formula; space group; method; result
La3YSb4Te4; Cm; r2SCAN+rVV10; bulk modulus 57 GPa
orthorhombic V₃SiB₄; Pmmm, No. 47; DFT-PBEsol; net moment 0.00 μB per atom